DFT results

am-InGaZnO4, O atom (neighbours Ga at 1.84 Å (which has 5 O), In at 2.09 Å (5 O), In at 2.13 Å (6 O); 2.51 Å from the defect) at interstitial H (charge -1; as H on metal; nearest metals Ga at 1.8 Å, In at 2.0 Å, Ga at 2.9 Å, In at 2.9 Å and In at 3.0 Å)
functional: r²SCAN ΔSCF
remark: not checked against measurements; a learned potential made the glass; usually not the lowest form at this charge; without the cell's charged background, about 0.2 eV higher per unit of positive charge
core-level O 1s binding-energy shift (relative to its element's mean in the defect-free film): -0.54 eV